Within LDA on r2SCAN+rVV10 geometries, a polar o-phase (Pca21) HfO₂ (001) film with 6 layers of metal ions and vacuum on both sides (polar axis c, with 4 H2O taken up on each face per 26 Å² cell, faces named by its polarization as cut) (remark: the same calculation in r2SCAN+rVV10 missed its lab check; the film left that phase as it relaxed, and what it became depends on the search; rough, as the bare film leaves this phase) is found to have an E_ads per H₂O on the clean slab (negative if exothermic) of -1.480 eV.
Within one-shot HSE06 on r2SCAN+rVV10 orbitals and geometries, a polar o-phase (Pca21) ZrO₂ (001) film with 12 layers of metal ions and vacuum on both sides (polar axis c, 1×2 cell, with 1 × (O²⁻ added on the positive face and O²⁻ taken off on the negative face) per 53 Å² cell) (remark: not checked against measurements; rough, as the bare film leaves this phase) is found to have an energy of the modified slab minus that of the bare slab, per pair of charges added to the faces of 2.164 eV.
a free-standing (001) film of 6 cation layers cut from polar orthorhombic (Pca21) Hf0.5Zr0.5O2 (polar axis c, Hf and Zr in alternate planes, at -1.5% biaxial strain, with 1 × (OH⁻ added on the positive face and H⁺ added on the negative face) per 26 Å² cell) was studied in HSE06 on r2SCAN+rVV10 geometries (remark: not checked against measurements; rough, as the bare film leaves this phase), where its reaction energy relative to the bare film per pair of charges added to the surfaces, with uptake of H₂O (negative if favorable) equals -0.110 eV.